Q: What does DFT-HSE06 give for the gallium–platinum complex (GaSi–PtSi) in c-Si (charge 0, spin 1/2, about Cs symmetry, nucleus: Si with 4 Si at 2.35 to 2.36 Å, 3.95 Å from the atom with the most spin, mean of 2 alike) (remark: the isotropic part lacks core polarization)?
A: The smallest-magnitude principal value of the ²⁹Si hyperfine tensor is -18.6 MHz, the middle principal silicon-29 HFC value by magnitude is -19.7 MHz and the largest-magnitude principal component of A(²⁹Si) is -33.7 MHz.

Task: estimate the RPBE//r2SCAN+rVV10 result for the reaction H2O(g) → O(surface) + H2(g) on initially bare Nb(110), after adsorbing 26.1 O per nm² (0.92 nm² cell) (remark: r2SCAN+rVV10 missed its lab check; a rebuilt layer, which a real surface needn't reach).
Answer: integral reaction energy at this coverage, averaged from zero coverage -1.42 eV